DFT results

- Sr3Au2Sn(110) surface (space group P4/mmm), d_slab = 10.7 Å: HSE06 hybrid DFT theoretical band gap 0.00 eV
- TiPd5Cu2 (space group I4/mmm), (100) surface, 7.9 Å film: DFT (PBEsol) E_vac − EF 4.75 eV